With r²SCAN ΔSCF on r²SCAN+rVV10 geometries, we obtain for a C atom (in C6H6N; bonded to H and 2 C, and to Ru of the surface; C-C 1.43 to 1.44 Å, C-surface Ru 2.17 Å; one of 3 alike) of the adsorbed product of the step aniline → NHPh* + H* (aniline dissociates at a bond to H) on clean Ru(0001) (adsorption density 0.99 nm⁻²) (remark: not checked against measurements; the product may have lower forms) a ΔBE(C 1s) vs. C bonded to H and 2 C in C6H5NH2(g) (heavy-neighbor distances 1.39 and 1.40 Å, adsorbate-free surface work function added) of -0.61 eV, an initial-state part of the C 1s shift (relative to C bonded to H and 2 C in gaseous aniline, 1.39 and 1.40 Å from its heavy neighbours, after adding the adsorbate-free surface's work function) of 2.01 eV and a final-state (screening) part of the C 1s shift (relative to C bonded to H and 2 C in gaseous aniline, 1.39 and 1.40 Å from its heavy neighbours, after adding the adsorbate-free surface's work function) of -2.62 eV.
Calculations on a C atom (in C3H9Si; bonded to 3 H and Si; one of 3 alike) of the adsorbed product of the step O-H* + SiMe3Cl → O-SiMe3* + HCl on hydroxylated monoclinic HfO2(-111), with 2.3 terminal OH and 2.3 bridging OH per nm² (coverage 0.76 per nm²) with HSE06 ΔSCF on r²SCAN+rVV10 geometries (remark: not checked against measurements; the product may have lower forms) yield a C 1s core-electron binding energy shift (ΔCEBE) from the C site with 3 H and one Si as bonded neighbours in an isolated SiMe3Cl molecule of -1.05 eV.
With RPBE ΔSCF on r²SCAN+rVV10 geometries, we obtain for a C atom (bonded to 3 H and N, and to Ru of the surface; one of 2 alike) of intact adsorbed Sn(NMe2)4 on clean RuAl(110) (adsorption density 1.00 nm⁻²) (remark: not checked against measurements; partly dissociated, with a bond stretched by over 18%; at best metastable, as a reacted form is lower) a ΔBE(C 1s) relative to C bound to 3 H and N in TDMASn vapor after adding the pre-adsorption work function φ of -1.10 eV.
Calculations on a C atom (in C2H3O2; bonded to 3 H and C) of reacted acetic acid (split into C2H3O2 (on Zn) and H (on O)) on (0001)-oriented wurtzite-phase ZnO, surface-hydroxylated to 5.6 bridging OH groups/nm² (adsorption density 0.92 nm⁻²) with PBEsol ΔSCF on r²SCAN+rVV10 geometries (remark: not checked against measurements; the slab has an unscreened polarization field; other products may be lower) yield a ΔBE(C 1s) vs. C bonded to 3 H and C in AcOH(g) of -2.56 eV.